Computed values

La2RuIn in Amm2 by r2SCAN -> interband part of Im ε(ω) at a photon energy of 0.5 eV 39, interband part of Im ε(ω) at a photon energy of 0.75 eV 51, interband part of Im ε(ω) at a photon energy of 1 eV 35, interband part of Im ε(ω) at a photon energy of 1.25 eV 28, interband part of Im ε(ω) at a photon energy of 1.5 eV 24, interband part of Im ε(ω) at a photon energy of 2 eV 24
GaInSc₆ in P4/mmm, no. 123 by r2SCAN -> Sc–Ga nearest-neighbor distance 3.11 Å, minimum Sc–Sc interatomic distance 3.11 Å, Sc–In nearest-neighbor distance 3.15 Å
Ra₂CuO₆H₆ in P2₁/c, no. 14 by r2SCAN -> magnetization M 0.07 μB/atom
FeOs2Be3 in P63/mmc by r2SCAN -> reflectivity for light of wavelength 450 nm 56 %, reflectivity for light of wavelength 550 nm 59 %, reflectivity for light of wavelength 633 nm 64 %, reflectivity for light of wavelength 650 nm 65 %
TcHg₂O₂F₄ in C2/m, no. 12 by r2SCAN+rVV10 -> effective mass of holes in the b direction 1.6 m₀, hole effective mass along a 4.2 m₀, out-of-plane hole effective mass (⊥ ab) 7.9 m₀
Cu₃Sr₂O₄I₂ in I4/mmm, no. 139 by HSE06 -> calculated smallest direct band-gap energy Eg,dir 2.53 eV
HgAg₂SiS₄ in I-42m, no. 121 by r2SCAN -> shear modulus μ 16.6 GPa, E-modulus 45.7 GPa, Poisson ratio 0.38, theoretical density 5.30 g/cm³, K 62.8 GPa, AU 0.52
SnLa₄As₂S in P2/m, no. 10 by r2SCAN+rVV10 -> La 5d PDOS per atom integrated over occupied states 2.0, La 4f PDOS per atom integrated over occupied states 0.1, La 4f-band center vs. EF (occupied states) -1.61 eV, Sn 5s PDOS per atom integrated over occupied states 1.3, Sn 5s-band center vs. EF (occupied states) -6.51 eV, Sn 5p PDOS per atom integrated over occupied states 3.0
PaCaBr₆ in C2/m, no. 12 by HSE06 -> calculated smallest direct band-gap energy Eg,dir 3.23 eV
ZnPt₂Ba₂ in Immm, no. 71 by r2SCAN -> magnitude of CQ(Zn) 27.1 MHz, highest pure quadrupole resonance frequency of zinc 7.46 MHz
RuPrBa₂O₆ in Fm-3m, no. 225 by r2SCAN -> mean net atomic charge of Ba from Bader analysis 1.59 e, mean net atomic charge of Pr from Bader analysis 2.14 e, mean net atomic charge of Ru from Bader analysis 2.16 e, mean net atomic charge of O from Bader analysis -1.25 e
Bi₃O₁₄P₃ in C2, no. 5 by r2SCAN -> mean net atomic charge of Bi from Bader analysis 2.16 e, mean net atomic charge of P from Bader analysis 3.87 e, mean net atomic charge of O from Bader analysis -1.29 e